formula; symmetry; functional; remark; result
scandium on fourteen monolayers of aluminum nitride on GaN at a strain of −2.4% with indium in atomic plane 4 of the channel; -; GGA-PBEsol; planes in order from the GaN; "sheet density 36.3 10¹²/cm²; mean barrier height 1.55 eV; least buckling of a nitride plane 0.59 Å; depth of the electron gas 7.76 Å; subband splitting 1.12 eV"
CoBe3Al2; P4_332, cubic; r²SCAN; -; volume 10.3 Å³/atom